monoclinic Mo1 Se4 Te4 W3 [Cm]; DFT (PBE); calculated largest E_g near the Fermi energy: 0.662 eV; calculated HOMO-LUMO energy gap ΔE_HL: 0.662 eV